Computed values

Within LDA, the Ba-Pt-Fe-Zn compound Ba2PtFeZn6 [Fm-3m, #225] (at a pressure of 4 GPa) is found to have a density of states within about 0.2 eV of the Fermi energy of 0.498 states/eV per atom.